## Ca5Mg4Si4 (space group I4/m)
r²SCAN results
bulk modulus K: 47 GPa

## monoclinic WO3 (space group P21/c), (001) surface
r²SCAN results
E_ad for H2O adsorption: -0.93 eV

## PtGaSn (space group F-43m), interstitial H atom
r²SCAN results
E_b of one added H atom: -0.77 eV
partial atomic volume of a single added H atom: 6.8 Å³
change in the cell's net magnetic moment due to a single hydrogen interstitial: 0.00 Bohr magnetons

## CsBaCa2Sb2 (space group P4/nmm)
r2SCAN+rVV10 results
density: 4.14 g cm⁻³
decomposition energy (negative if stable): 80 meV atom⁻¹
E_coh: 3.18 eV per atom
DOS at E_F: 0.43 per eV per atom

## α-dimanganese silicate
HSE06 results
magnetization M: 0.00 μB per atom

## Cs11Sb3O13 (space group P-1), temperature: 1200
PET-MAD corrected by r2SCAN, by classical dynamics at 300 K results
linear CTE at 300 K (MD, DFT-corrected potential): 30.2 ppm/°C

## (0 1 0)-oriented Zn8FeGa3O9N3 surface (space group P1)
RPBE results
H adsorption energy (RPBE): -0.58 eV
adsorption energy of OH calculated with the RPBE functional: -0.40 eV
RPBE adsorption energy of H relative to that of OH: -0.18 eV

## Ca3AlV12O32 (space group P1)
HSE06 results
remark: the magnetic order is undecided
largest local moment: 1.47 Bohr magnetons
magnetisation μ_0M: 0.09 T
energy by which FM order is favored over the best competing order: 1 meV per magnetic atom